First-principles data

* Ba2Cd2In (Immm): r2SCAN average volume per atom 35 Å3/atom
* K3HCl2 (P-3m1): r2SCAN electron effective mass m* 0.49 m_0
* KLiSe (P-6m2): DSH calculated direct gap Eg,dir 4.147 eV
* In3Al2P3Sb2 (Imm2): PBEsol maximum phonon frequency at Γ (simulation cell) 402.8 cm^-1